Calculated properties

- Ca2Cd3 (P4/mbm): DFT-PBE net magnetic moment μ 0.00 μ_B/atom
- RbSnCl3 (P21/c): hybrid DFT (HSE06) computed minimum direct energy gap 3.56 eV
- InN3Ti4 (R-3m): DFT (r2SCAN) (remark: the magnetic order is undecided) net magnetic moment μ 0.03 μ_B/atom
- AgGaGeSe4 (I-4): r²SCAN+rVV10 (remark: without LO-TO splitting) top zone-centre optical mode 279 1/cm
- Hf2Pd (I4/mmm): DFT (r2SCAN) formation energy per atom -0.51 eV per atom
- Ba2ZnWO6 (Fm-3m): DD-r²SCANH with spin-orbit coupling computed VBM–CBM gap 5.30 eV
- NaBiTi2O6 (Pc): r²SCAN, at 0 K, by one route Ps 80.7 μC cm⁻² [experiment: Bi0.5Na0.5TiO3 (alloy, rhombohedral perovskite, R3c): spontaneous polarisation 40 μC/cm² (298 K, approximate)]
- CaN2Ti (P63/mmc): r²SCAN+rVV10 DOS effective mass of electrons mde 0.96 mₑ, electron effective mass in the lightest direction 0.31 mₑ, heaviest principal electron mass 0.43 mₑ, vertical energy gap from the conduction band edge to the next band up 1.25 eV, density of states effective mass of holes mdh 2.91 mₑ, effective hole mass mh* along the direction of smallest mass 0.31 mₑ
- VRuOsGa (F-43m): DFT (r2SCAN) net magnetic moment μ 0.00 μ_B/atom
- GaInS4Zn (I-4): hybrid DFT (HSE06) net magnetic moment μ 0.00 μ_B/atom
- In2ZrS4Cl2 (P-3m1): a calculation of effective masses (r²SCAN on HSE06+D3's structure, without spin-orbit coupling) (remark: or more) heaviest principal electron mass 50 mₑ
- Ge2HgSr5 (I4/mcm): DFT-PBE average volume per atom 35.2 Å^3/atom
- H4RhY (P-6): a learned potential, on a structure that the potential relaxed and DFT didn't volume after relaxation with a machine-learning interatomic potential instead of DFT 9.87 Å^3/atom, E_f (MLIP energy and geometry, not DFT-relaxed) -0.328 eV per atom, ML-potential decomposition energy (negative if stable, structure relaxed by the potential and not by DFT) 223 meV/atom
- L21 Au2InY: linear response in r²SCAN e-ph coupling parameter λ from the r²SCAN meta-GGA 0.70
- Bi4Cd2I2O7 (P21): r²SCAN+D4 static relative permittivity 17.9
- ordered Mg0.5Hg0.5PS3 (R3): r²SCAN+rVV10 ρ_calc 3.72 g/cc, ΔE vs. competing phases 11 meV/atom